Calculated properties

At the r2SCAN+U level, TiMnBi2O6 [#6] shows an absolute local spin moment on Mn including SOC of 4.00 μ_B.
According to r2SCAN+rVV10, RbAgUSe3 [Cmcm] has an absolute local spin moment on U including SOC of 1.92 μ_B and a spin contribution to the total magnetic moment with SOC of 1.89 μB per formula unit.